Calculated properties

Ga3SeS2 (space group C2/m) by DFT-r2SCAN => net magnetic moment 0.00 μB/atom
Ba3P14 (space group P1) by r2SCAN+rVV10 => density 3.10 g/cm³, cohesive energy 3.85 eV/atom